amorphous form of InGaZnO4, O atom (bonded to 1 In, 1 Ga and 2 Zn; to 1 In, 1 Ga and 1 Zn without the defect; 2.59 Å from the defect) at an O vacancy holding two H (charge 0; as two H on metals; the missing O was bonded to 2 Ga and 1 Zn; nearest metals Ga at 1.9 Å, Zn at 2.1 Å, Ga at 2.5 Å, Ga at 3.1 Å and Zn at 3.4 Å) by HSE06 on r2SCAN geometries (remark: such values missed their lab check; a learned potential made the glass) -> ¹⁷O quadrupole coupling C_Q (eQV_zz/h) 3.95 MHz